Calculated properties

| Crystal | Symmetry | Theory | Shear modulus (Hill average) [GPa] | Young's modulus (Hill average) [GPa] | Elastic constant C11 [GPa] | Elastic constant C12 [GPa] | Elastic constant C44 [GPa] | Highest zone-centre vibration of the computed cell [cm⁻¹] |
|---|---|---|---|---|---|---|---|---|
| Li3SbO4 | P-43n, no. 218 | PBEsol | 20.87 | 56.16 | 128.5 | 26.63 | 10.33 | 716.0 |